Simulation summary

| compound | case | theory | remark | average phonon-defect scattering rate at 2 THz due to the mass difference only [ns⁻¹] | average phonon-defect scattering rate at 3 THz due to the mass difference only [ns⁻¹] | average phonon-defect scattering rate at 4 THz due to the mass difference only [ns⁻¹] | average phonon-defect scattering rate at 6 THz due to the mass difference only [ns⁻¹] | average phonon-defect scattering rate at 8 THz due to the mass difference only [ns⁻¹] | average phonon-defect scattering rate at 12 THz due to the mass difference only [ns⁻¹] |
|---|---|---|---|---|---|---|---|---|---|
| 4H-carborundum | Te substitutional on C, 1×10²⁰ cm⁻³ neutral defects on carbon k sites in 4H | r2SCAN + T-matrix and Boltzmann transport | this method missed its lab check | 1.6 | 14 | 110 | 280 | 76 | 77 |